formula	space group	functional	volume at 300 K with vibrations by PBEsol [Å³ per atom]
Sr3CaSn16	Imm2	PBEsol, at 300 K with vibrations	28.09